First-principles data

Compound & System & Theory & Result \\
\hline
transition state of the gas-phase ligand exchange Sn(N(CH3)2)4 + BH3 → SnH(N(CH3)2)3 + BH2N(CH3)2 & S = 0 pathway & ωB97X-D3(BJ) & B-N distance (forming bond) 1.49 Å; B-N Mayer bond order (forming bond) 0.95 \\
the transition state of the gas-phase ligand exchange W((CH3)3CN)2(N(CH3)2)2 + BH3 → WH((CH3)3CN)2(N(CH3)2) + BH2N(CH3)2 & singlet path, step 2 of 2 & ωB97X-D3(BJ) & B-N distance (bond that the reaction forms) 1.42 Å; B-N Mayer bond order (bond that the reaction forms) 1.22 \\
transition state of the gas-phase ligand exchange Hf(N(CH3)2)4 + BCl3 → Hf(N(CH3)2)3Cl + BCl2N(CH3)2 & singlet channel, step 2 out of 2 & ωB97X-D3(BJ) & B-N distance (bond that the reaction forms) 1.47 Å; B-N Mayer bond order (bond that the reaction forms) 1.08 \\
ligand swap between BCl$_3$ and Si(CH$_3$)$_3$(N(CH$_3$)$_2$) in the gas phase, forming BCl$_2$N(CH$_3$)$_2$ + SiCl(CH$_3$)$_3$ & - & ωB97X-D3(BJ) & B-N distance (new bond in the first product) 1.39 Å; B-N Mayer bond order (new bond in the first product) 1.48; Hirshfeld charge on the B in the first product 0.16 e; Si-Cl distance (new bond in the second product) 2.08 Å; Si-Cl Mayer bond order (new bond in the second product) 1.09; Hirshfeld charge on the Si in the second product 0.39 e \\
transition state of the gas-phase ligand exchange Sc(Me-amd)3 + BH3 → ScH(Me-amd)2 + BH2N(C(CH3)(NCH3))(CH3) & singlet path, step 2 of 2; Me-amd: N,N'-dimethylacetamidinate & ωB97X-D3(BJ) & B-N distance (bond that the reaction forms) 1.42 Å; B-N Mayer bond order (bond that the reaction forms) 1.27 \\